Computed values

Task: estimate the RPBE on r2SCAN+rVV10 geometries result for the short-circuited W(110)/Pca2_1-Hf0.5Zr0.5O2(001)/W(110) heterostructure (8 cation planes thick, ordered alloy, bcc W strained to fit the film, abrupt single-domain model, polarization counted from cubic fluorite, with La in place of all the outermost cations and 1/2 O removed for each outermost cation at its top interface) (remark: not checked against measurements).
Answer: ΔΦ_Bn (mean of top and bottom interfaces, up minus down polarization) -0.52 eV and E_up − E_down per unit area -0.14 J/m^2